PdNb2Te6, Ir substituting for Nb in a sheet, 1 in 6
functional: BEEF-vdW
remark: doubtful
work function: 4.8 eV

TiFe2Rh (F-43m, cubic), (110) slab, film 8.3 angstroms in thickness
functional: vdW-DF
remark: doubtful
work function: 4.2 eV

Fe4Al3 (I4/mmm), (001) surface, 9.8 Å film
functional: PBEsol
work function: 3.7 eV

CaPdGa2Ge (I4mm, tetragonal), (100) slab, film 4.1 angstroms in thickness
functional: HSE06
work function: 3.6 eV